compound	space group	case	functional	remark	result
reaction NiCp2* → Ni(cyclo[CCHCHCHCH])(Cp)* + H* on Si-terminated NiSi2(111)	-	-	optB88-vdW//rev-vdW-DF2	the same calculation in rev-vdW-DF2 missed its lab check	Ea from the adsorbed reactant 1.10 eV; transition-state energy relative to the gas-phase reactant -0.15 eV
bare C54-TiSi2(001) versus amorphous SiO2 with 4.1 OH per nm²	-	initial uptake of tricarbonyl(trimethylenemethane)ruthenium after the inhibitor trimethoxy(propyl)silane (100 Pa; a layer with a one-molecule gap in each cell wherever it stays), precursor at 10 Pa	transition-state theory on rev-vdW-DF2//r²SCAN+rVV10 (no better than guessing on published processes)	this method missed its lab check on sticking probabilities; first steps on ideal surfaces, not a film's selectivity; one patch of a glass that a learned potential made; the limits are for a further step that takes 1 s or no time; the reference surface relaxed to a lower form; the slab has a lower form; this approach missed its lab check on selectivity; uptake on TiSi2(001) is rough	lower limit of lg(r_TiSi₂(001)/r_SiO₂) at 250 °C 7.9; lower limit of lg(r_TiSi₂(001)/r_SiO₂) at 350 °C 7.5; upper estimate of the log10 relative uptake rate, TiSi₂ (001) versus SiO₂, at 250 °C 10.3; upper estimate of the log10 relative uptake rate, TiSi₂ (001) versus SiO₂, at 350 °C 11.6
unpassivated silicon (100) in the p(2×2) tilted-dimer structure	-	C atom (bonded to 3 H and N; one of 2 alike) of intact adsorbed SiMe3(NMe2), coverage 0.85 × 10¹⁴ cm⁻²	r²SCAN+rVV10	-	carbon–hydrogen bond length 1.09 Å; carbon–nitrogen bond length 1.50 Å; Δz above the uppermost heavy atom of the adsorbate-free surface 2.3 Å
amorphous mixed oxide of indium, gallium and zinc in the atomic proportions 4:2:3	-	O atom (bonded to 2 In and 2 Zn at 1.98 to 2.23 Å), pristine, quenched model 5	HSE06 on r²SCAN geometries	such values missed their lab check; a learned potential made the glass; the sign means little, as η is near 1	¹⁷O quadrupolar coupling constant C_Q -2.24 MHz
C₂H₃ + CH₃ dissociation channel of the isolated C₃H₆ molecule	-	parent molecule: propene	PBE0-D3(BJ)//ωB97X-D3(BJ)	not checked against measurements	bond strength (BDE, 0 K) 4.24 eV
the gas-phase dissociative electron attachment e⁻ + TiCl → Ti⁻ + Cl	-	-	B2GP-PLYP-D3(BJ)//ωB97X-D3(BJ)	not checked against measurements	thermochemical reaction threshold ΔE(0 K) 4.39 eV
surface reaction Sc(CH₃)Br₂(ads) + H(ads) → ScBr₂(ads) + CH₄(ads) on Al/Sc-terminated Al₃Sc(111)	-	-	r²SCAN+rVV10//rev-vdW-DF2	this method puts whole depositions too far uphill	reaction energy with each species adsorbed separately 0.12 eV
the reaction IrF6(g) + B2H6(g) → Ir(s) + 2 BF3(g) + 3 H2(g)	-	-	CCSD(T) with measured sublimation enthalpies	-	enthalpy of reaction at 298 K -14.66 eV
gaseous SnMe2(NHMe)	-	name: dimethyl(methylamido)tin	ωB97M-V//ωB97X-D3(BJ)	not checked against measurements	adiabatic electron affinity 1.65 eV
hydrogenated amorphous silicon carbonitride (SiCN:H) with 39% H (modelled as Si36N22C28H54)	-	reaction Si-H + CH3OH → Si-OCH3 + H2 of one molecule with one Si-H bond, at one 1.5 Å bond picked for a low transition state, with the attacked Si bonded to 2 H, 1 N and 1 C, and the leaving H to 1 Si, with the molecule beside it, before it reacts	r²SCAN+rVV10	the glass is a bond-switching model	Bader charge on the attacked Si atom 2.80 e; q_Bader(leaving H) -0.67 e; Bader charge of the oxygen from the molecule -1.18 e; atoms-in-molecules (AIM) net charge of the transferred hydrogen 0.61 e
hydroxylated m-ZrO₂(1̄11), bridging OH coverage 4.5 nm⁻²	-	reaction O-H* + Ru(EtCp)2 → O-Ru(EtCp)* + EtCpH (Ru(EtCp)2 = bis(ethylcyclopentadienyl)ruthenium) at a full inhibitor layer of aniline (bound by aniline + OH* → C6H6N* + H2O; 2.3 per nm²), less one molecule per cell,, 1.33 nm² slab cell, gas phase at 10 Pa	transition-state theory on rev-vdW-DF2//r²SCAN+rVV10	not checked against measurements; an unconfirmed saddle; the separated products may be too high; with estimated vibrations	log10 of net reaction events per site per second at 150 °C, disregarding competing reactions -16.9; log10 of net reaction events per site per second at 250 °C, disregarding competing reactions -14.1; log10 of net reaction events per site per second at 350 °C, disregarding competing reactions -12.1
single Rh adatom on Rh(111) with a 3:1 Rh:Mo mixed surface layer	-	-	transition-state theory on PBEsol	not checked against measurements; the added element's arrangement is assumed	hop frequency per pathway in the easiest direction at 25 °C 0.013 s⁻¹; hop frequency per pathway in the easiest direction at 100 °C 9.5 s⁻¹; hop frequency per pathway in the easiest direction at 250 °C 18000 s⁻¹; hop frequency per pathway in the easiest direction at 400 °C 1.1e+06 s⁻¹
initially bare rutile TiO2(110), after replacing 1.7 O per nm² by 2 Br each	-	reaction O(surface) + 2 HBr(g) → 2 Br(surface) + H2O(g), 1.15 nm² cell	r²SCAN+rVV10	not checked against measurements; a rebuilt layer, which a real surface needn't reach; sensitive to the slab's thickness	average reaction energy from zero to this coverage -1.27 eV; interval-averaged reaction energy (coverage from 0.9/nm² to the current coverage) -1.18 eV
the gas-phase dissociation CrI3⁺ (rearranged) → CrI2⁺ (rearranged) + I	-	-	ωB97M-V//ωB97X-D3(BJ)	not checked against measurements; unsure, as CCSD(T) disagrees; includes a large, rough spin-orbit shift	dissociation energy (T = 0 K) 1.46 eV
H-loss step CH₂C(O)CHCCH* → CH₂C(O)CHCC* + H* on the ScSi(010) slab (Sc/Si-terminated, bulk cell edges c < a < b)	-	-	r²SCAN+rVV10//rev-vdW-DF2	not checked against measurements	reaction energy with each species adsorbed separately 0.20 eV
a-Si₃N₄ with 4.3 NH₂/nm² and 4.3 NH/nm²	-	reaction C2H5S2* → C2H4S + S* + H* at a full inhibitor layer of 1,2-ethanedithiol (bound by ethanedithiol + NH2* → C2H5S2* + NH3; 3.4 per nm²), lateral cell area: 1.16 nm²	transition-state theory on HSE06-D3(BJ)//r²SCAN+rVV10	r2SCAN+rVV10 missed its lab check on layers' densities and losses; its edge-sharing tetrahedra may be unusually reactive; one patch of a glass that a learned potential made; other bonds change too; the reference surface relaxed to a lower form; the slab has a lower form	Arrhenius Ea of the forward reaction at 250 °C 2.19 eV; log10 k_fwd (k_fwd in s⁻¹) at 250 °C -8.7; log10(k_−1/s⁻¹) for the reverse step at 250 °C -1.1; kB T² d ln k_des/dT for the gaseous product at 250 °C 0.55 eV; base-10 logarithm of the product desorption rate constant in s⁻¹ at 250 °C 10.3
an adlayer of SiCl on Si-terminated C54-TiSi2(111)	-	1.36 nm² cell	optB88-vdW//rev-vdW-DF2	not checked against measurements	mean energy of formation per adspecies at a surface density of 0.7 nm⁻², relative to SiH₄(g), HCl(g) and H₂(g) -0.89 eV; mean energy of formation per adspecies at a surface density of 7.3 nm⁻², relative to SiH₄(g), HCl(g) and H₂(g) -1.16 eV
substitutional F at the O site in a-InGaZnO with In:Ga:Zn = 1:1:4	-	on the site of the oxygen atom that had bonds of 1.86, 2.06 and 2.09 Å to Ga, Zn and In, EF at the bottom of the conduction band, with respect to ½F₂ and ½O₂	HISS	a learned potential made the glass; not checked against measurements; one site in one model; may include the glass's own relaxation	formation energy in charge state +1 -0.76 eV
substitutional N at the O site in a-InGaZnO with In:Ga:Zn = 2:1:3	-	on the oxygen site formerly bound to gallium at 1.86 Å, zinc at 1.99 and 2.07 Å and indium at 2.24 Å	hybrid DFT (HSE06)	a learned potential made the glass; not checked against measurements, and a related check on crystals missed; a single hole may be bound too weakly; one site in one model	E_CBM - E(0/+) 0.92 eV; E_CBM - E(−/0) 1.51 eV; E(0/+) - E_VBM 1.32 eV; E(−/0) - E_VBM 0.73 eV
Nb₅N₆	P6₃/mcm	at the r2SCAN equilibrium geometry	r²SCAN + spin-orbit coupling + Boltzmann transport with a constant mean free path	not checked against measurements	transverse orbital magnetoresistance Δρ/ρ at Bλ = 100 T nm (averaged over three axes) 2.5 %; transverse orbital magnetoresistance Δρ/ρ at Bλ = 1000 T nm (averaged over three axes) 54 %; orbital Δρ∥/ρ0 averaged over three axes at Bℓ = 100 T·nm 0.79 %; orbital Δρ∥/ρ0 averaged over three axes at Bℓ = 1000 T·nm 15 %
electron-attachment-induced fragmentation of vapor-phase HfH₃Cl into HfH₃⁻ and neutral Cl	-	-	ωB97M-V//ωB97X-D3(BJ)	not checked against measurements; a ground state's spin is unsure	thermochemical reaction threshold ΔE(0 K) 5.18 eV
N_i at the asymmetric 70° GB (10 6̄ 4̄ 1)/(8 6̄ 2̄ 9̄), hcp Ru	-	site ranked 16 of 130 by stability with a machine-learned interatomic potential (1 = most stable), 0.99 solute atoms/nm²	LAK + Landauer transport	the same calculation in r2SCAN missed its lab check on pure metals' clean boundaries	increase in resistance-area product over the clean boundary -0.011 fΩ m²; AR 0.754 fΩ m²; average reflection probability R for electrons incident from the (10 6̄ 4̄ 1) grain 51.4 %; average reflection probability R for electrons incident from the (8 6̄ 2̄ 9̄) grain 57.3 %; conductance per area from the Landauer formula 0.7210 ×10¹⁵ S/m²
Rh₂Si	Pnma	Si_Rh-V_Rh pair	r²SCAN + transition-state theory with r²SCAN vibrations	this method missed its lab check on diffusion in compounds	log10 of the defect diffusion coefficient along the a axis in cm²/s at 300 °C -13.3
isolated Sb atom on defective free-standing ML 1T-HfSe₂ (one V_Se, upper Se sublayer)	-	adatom arriving from the upper side, at its relaxed position, 47-atom periodic layer	r²SCAN+rVV10	the spin state depends on the k-mesh	HOMO level, with the atom-side vacuum level as zero -5.51 eV; lowest unoccupied eigenvalue aligned to the electrostatic vacuum potential on the atom's side -5.25 eV